{"compound": "tetragonal YFe2B2", "space_group": "I4/mmm", "method": "DFT (r2SCAN)", "volume [Å³ per atom]": 11.9}
{"compound": "β-Zn2V2O7", "space_group": "C2/m", "method": "r2SCAN+rVV10", "depth of the self-trapped hole's level [eV]": 1.55, "hole self-trapping energy [eV]": 0.27}
{"compound": "pyrochlore Lu2Sn2O7 (110) surface", "method": "r2SCAN+rVV10", "remark": "a learned potential puts a cut that couldn't be used 0.45 J/m² lower", "semilocal electron affinity [eV]": 2.75, "semilocal ionisation energy [eV]": 6.21}
{"compound": "monoclinic Zr4N3", "space_group": "C2/m", "method": "DFT (r2SCAN)", "volume [Å³ per atom]": 13.9}